Calculated properties

zinc blende BN, (V_B–C_N) defect complex, charge -1, spin 1/2, about Cs symmetry, nucleus: B with 4 N at 1.52 to 1.59 Å, 1.52 Å from the atom with the most spin, mean of 2 alike, the lower in isotropic coupling's size of 2 such
functional: r2SCAN on HSE06 geometries
¹¹B quadrupolar coupling constant CQ: -0.57 MHz
site spin magnetisation (Voronoi-cell integration): -0.002 electrons